Task: estimate the r2SCAN+rVV10 result for C6H4CsNO3 in P21/c, monoclinic.
Answer: stiffness matrix element C11 55.1 GPa, stiffness matrix element C12 18.3 GPa, stiffness matrix element C13 13.9 GPa, stiffness matrix element C22 32.6 GPa, stiffness matrix element C23 13.7 GPa and stiffness matrix element C33 18.4 GPa

Task: estimate the r2SCAN+rVV10 shifted to the HSE06 gap result for K2PuO2Cl4 in C2/m.
Answer: refractive index n for 589 nm light polarised at 22° to the c axis 1.78, refractive index for 589 nm light polarised at an angle of 27° to the a-axis 1.82 and b-axis refractive index at 589 nm 1.84

Task: estimate the r2SCAN+U+rVV10 result for Ag2CrCl6 in P-1.
Answer: average Bader charge of Ag 0.74 e, average Bader charge of Cr 1.66 e and average Bader charge of Cl -0.52 e

Q: What does r2SCAN give for B2O6RbSb in Pmn21, orthorhombic?
A: The average Bader charge of Rb is 0.90 e, the average Bader charge of Sb is 3.27 e, the average Bader charge of B is 2.43 e and the average Bader charge of O is -1.50 e.

Task: estimate the r2SCAN+rVV10 result for GaSe2Sn in I4/mcm, tetragonal.
Answer: average Bader volume of Ga 14.7 Å^3, average Bader volume of Sn 27.6 Å^3 and average Bader volume of Se 31.0 Å^3

Task: estimate the r2SCAN result for AgAuZnZr in F-43m, cubic.
Answer: Ag–Au nearest-neighbor distance 2.83 Å, Zr–Au nearest-neighbor distance 2.83 Å and Zr–Zn nearest-neighbor distance 2.83 Å

Task: estimate the r2SCAN result for B2Co3Dy in P6/mmm, hexagonal.
Answer: free-carrier plasma frequency 3.04 eV, rms electron group velocity at EF 3.32 ×10⁵ m/s, product of resistivity and mean free path 19.7 ×10⁻¹⁶ Ω m², minimum unscreened plasma frequency 2.01 eV, highest plasma frequency ωp in any direction 4.42 eV and ρ × λ (best axis) 9.59 ×10⁻¹⁶ Ω m²

Q: What does r2SCAN give for Rb2MgZn3F12 in R-3m?
A: The m(Zn) is 0.23 μB.